Compound, Space group, System, Functional, Remark, Result
α-quartz silica, P3221, "substitutional Zr on the Si site paired with substitutional As on the Si site (Zr_Si–As_Si), total spin moment of 0 μB in the +1 charge state and 1 μB in the 0 charge state", r²SCAN, one charge is never the lowest (negative U); one vibration describes it poorly; such values missed their lab check, "HR factor, q = +1, starting at the q = 0 geometry 110; effective phonon frequency ħΩ for charge state +1 in the +1/0 configuration coordinate diagram 23 meV; HR factor, q = 0, starting at the q = +1 geometry 89; effective phonon frequency ħΩ for charge state 0 in the +1/0 configuration coordinate diagram 25 meV"
beta-silicon nitride, P63/m, "N vacancy paired with substitutional C on the N site (V_N–C_N), 3-fold Si-coordinated N site (mean distance 1.73 Å) and 3-fold Si-coordinated N site (mean distance 1.74 Å), total magnetic moment 0 μB for q = 0 and 1 μB for q = -1", HISS, one vibration describes it poorly; such values missed their lab check, "HR factor, q = 0, starting at the q = -1 geometry 45; effective phonon frequency ħΩ for charge state 0 in the 0/-1 configuration coordinate diagram 25 meV; HR factor, q = -1, starting at the q = 0 geometry 47; effective phonon frequency ħΩ for charge state -1 in the 0/-1 configuration coordinate diagram 34 meV; 0 K emission peak width (FWHM) for capture of a CBM electron by the 0 charge state 0.55 eV; full width at half maximum of the emission band at 0 K for hole capture at charge -1 0.47 eV"
hexagonal lanthanum oxide, -, "substitutional Sb on the La site (Sb_La), total magnetic moment 0 μB for q = +2 and 1 μB for q = +1, metastable configuration at q = +1", r²SCAN, one charge is never the lowest (negative U); one vibration describes it poorly; from an extrapolated curve; such values missed their lab check, "HR factor, q = +1, starting at the q = +2 geometry 66"
HZO, Pc, "O vacancy paired with substitutional Si on the Hf site (V_O–Si_Hf), O position, neighbour shell 2 Hf + 1 Zr averaging 2.11 Å, spin moment 0 μB at q = 0, 1 μB at q = -1, metastable at q = 0", r²SCAN, one vibration describes it poorly; such values missed their lab check, "HR factor, q = 0, starting at the q = -1 geometry 20; effective phonon frequency ħΩ for charge state 0 in the 0/-1 configuration coordinate diagram 40 meV; effective phonon frequency ħΩ for charge state -1 in the 0/-1 configuration coordinate diagram 26 meV"
diamond cubic silicon, Fd-3m, "substitutional Sb atom paired with a substitutional Bi atom (Sb_Si–Bi_Si), total spin moment of 1 μB in the +1 charge state and 0 μB in the 0 charge state", HISS, it has rearranged away from the named sites; the pair isn't bound at some charges; one vibration describes it poorly; from an extrapolated curve; such values missed their lab check, "HR factor, q = 0, starting at the q = +1 geometry 31"
β-Ga2O3, C2/m, "S on O's site next to interstitial H, on the O site with 3 Ga neighbours at a mean 1.91 Å, net spin 0 μB at charge +3 and 1 μB at charge +2", DD-r²SCAN, a lower electronic state was found; one charge is never the lowest (negative U); the pair isn't bound at some charges; one vibration describes it poorly; such values missed their lab check, "HR factor, q = +3, starting at the q = +2 geometry 47; effective phonon frequency ħΩ for charge state +3 in the +3/+2 configuration coordinate diagram 67 meV; effective phonon frequency ħΩ for charge state +2 in the +3/+2 configuration coordinate diagram 37 meV"
InGaZnO4, P2/m, "interstitial O next to interstitial O, with its cations ordered, net spin 0 μB at charge +2 and 1 μB at charge +1, in a metastable form at charge +2", HSE06, a lower electronic state was found; one charge is never the lowest (negative U); the pair isn't bound at some charges; one vibration describes it poorly; such values missed their lab check, "HR factor, q = +2, starting at the q = +1 geometry 35; effective phonon frequency ħΩ for charge state +2 in the +2/+1 configuration coordinate diagram 32 meV; effective phonon frequency ħΩ for charge state +1 in the +2/+1 configuration coordinate diagram 35 meV"
theta-alumina, -, "substitutional N on the O site (N_O), O site in a shell of 3 Al, mean radius 1.83 Å, charge states +3 and +2 with net moments of 0 μB and 1 μB respectively", DD-r²SCAN, it has rearranged away from the named sites; the same atoms are lower as another defect; a lower electronic state was found; one vibration describes it poorly; such values missed their lab check, "HR factor, q = +3, starting at the q = +2 geometry 27; effective phonon frequency ħΩ for charge state +3 in the +3/+2 configuration coordinate diagram 78 meV; HR factor, q = +2, starting at the q = +3 geometry 93; effective phonon frequency ħΩ for charge state +2 in the +3/+2 configuration coordinate diagram 60 meV"
zinc telluride, F-43m, "Zn vacancy (V_Zn), total spin moment of 0 μB in the 0 charge state and 1 μB in the -1 charge state", HISS, the spin is unsure; one vibration describes it poorly; from an extrapolated curve; such values missed their lab check, "HR factor, q = 0, starting at the q = -1 geometry 52"
4H-silicon carbide, -, "substitutional O on the C site paired with substitutional N on the C site (O_C–N_C), hh configuration (hexagonal C site + hexagonal C site), total magnetic moment 0 μB for q = +3 and 1 μB for q = +2", HISS, the pair isn't bound at some charges; one vibration describes it poorly; such values missed their lab check, "HR factor, q = +3, starting at the q = +2 geometry 25; effective phonon frequency ħΩ for charge state +3 in the +3/+2 configuration coordinate diagram 50 meV; HR factor, q = +2, starting at the q = +3 geometry 11; effective phonon frequency ħΩ for charge state +2 in the +3/+2 configuration coordinate diagram 49 meV; full width at half maximum of the emission band at 0 K for hole capture at charge +2 0.41 eV"
wurtzite AlN, P63mc, "As on N's site, net spin 1 μB at charge +3 and 2 μB at charge +2", HISS, the spin is unsure; a lower electronic state was found; one vibration describes it poorly; such values missed their lab check, "HR factor, q = +3, starting at the q = +2 geometry 28; effective phonon frequency ħΩ for charge state +3 in the +3/+2 configuration coordinate diagram 45 meV; HR factor, q = +2, starting at the q = +3 geometry 58; effective phonon frequency ħΩ for charge state +2 in the +3/+2 configuration coordinate diagram 48 meV; 0 K emission peak width (FWHM) for capture of a CBM electron by the +3 charge state 0.55 eV"
tetragonal germanium dioxide, -, "substitutional N on the O site (N_O), total spin moment of 0 μB in the +3 charge state and 1 μB in the +2 charge state", HISS, it has rearranged away from the named sites; one charge is never the lowest (negative U); the same atoms are lower as another defect; a lower electronic state was found; one vibration describes it poorly; from an extrapolated curve; such values missed their lab check, "HR factor, q = +2, starting at the q = +3 geometry 130"
zinc-blende gallium arsenide, -, "H interstitial paired with substitutional N on the As site (H_i–N_As), total magnetic moment 1 μB for q = 0 and 0 μB for q = -1, metastable configuration at q = 0", r²SCAN, one vibration describes it poorly; from an extrapolated curve; such values missed their lab check, "HR factor, q = 0, starting at the q = -1 geometry 49"
wurtzite gallium nitride, -, "substitutional S on the N site paired with substitutional F on the N site (S_N–F_N), total magnetic moment 0 μB for q = +3 and 1 μB for q = +2, metastable configuration at q = +3", HSE06, one charge is never the lowest (negative U); the pair isn't bound at some charges; one vibration describes it poorly; such values missed their lab check, "HR factor, q = +3, starting at the q = +2 geometry 51; effective phonon frequency ħΩ for charge state +3 in the +3/+2 configuration coordinate diagram 27 meV; effective phonon frequency ħΩ for charge state +2 in the +3/+2 configuration coordinate diagram 29 meV; full width at half maximum of the emission band at 0 K for hole capture at charge +2 0.48 eV"
cubic yttrium oxide, -, "substitutional Sb on the Y site (Sb_Y), Y site in a shell of 6 O, mean radius 2.28 Å, charge states -2 and -3 with net moments of 0 μB and 1 μB respectively", r²SCAN, it has rearranged away from the named sites; one charge is never the lowest (negative U); one vibration describes it poorly; one charge would lose its carrier to a band; from an extrapolated curve; such values missed their lab check, "HR factor, q = -3, starting at the q = -2 geometry 92"
m-zirconia, -, "substitutional C on the O site (C_O), O site in a shell of 3 Zr, mean radius 2.09 Å, charge states +3 and +2 with net moments of 1 μB and 2 μB respectively", DD-r²SCAN, it has rearranged away from the named sites; one charge is never the lowest (negative U); the spin is unsure; one vibration describes it poorly; such values missed their lab check, "HR factor, q = +3, starting at the q = +2 geometry 26; effective phonon frequency ħΩ for charge state +3 in the +3/+2 configuration coordinate diagram 80 meV; effective phonon frequency ħΩ for charge state +2 in the +3/+2 configuration coordinate diagram 33 meV"
zinc-blende ZnSe, F-43m, "Se vacancy (V_Se), total spin moment of 0 μB in the +2 charge state and 1 μB in the +1 charge state", DD-r²SCAN, one charge is never the lowest (negative U); one vibration describes it poorly; from an extrapolated curve; such values missed their lab check, "HR factor, q = +1, starting at the q = +2 geometry 69"
monoclinic HfO2, P21/c, "N on O's site next to Ta on Hf's site, on the O site with 3 Hf neighbours at a mean 2.08 Å, net spin 0 μB at charge +2 and 1 μB at charge +1", HISS, one charge is never the lowest (negative U); a lower electronic state was found; one vibration describes it poorly; such values missed their lab check, "HR factor, q = +2, starting at the q = +1 geometry 34; effective phonon frequency ħΩ for charge state +2 in the +2/+1 configuration coordinate diagram 73 meV; HR factor, q = +1, starting at the q = +2 geometry 94; effective phonon frequency ħΩ for charge state +1 in the +2/+1 configuration coordinate diagram 40 meV"
cubic diamond (carbon), -, "H interstitial paired with a substitutional B atom (H_i–B_C), total spin moment of 0 μB in the 0 charge state and 1 μB in the -1 charge state", HISS, the pair isn't bound at some charges; one vibration describes it poorly; from an extrapolated curve; such values missed their lab check, "HR factor, q = -1, starting at the q = 0 geometry 24"
sphalerite-type cadmium telluride, -, "Te self-interstitial (Te_i), total spin moment of 0 μB in the +2 charge state and 1 μB in the +1 charge state", HSE06, the same atoms are lower as another defect; one vibration describes it poorly; from an extrapolated curve; such values missed their lab check, "HR factor, q = +2, starting at the q = +1 geometry 64"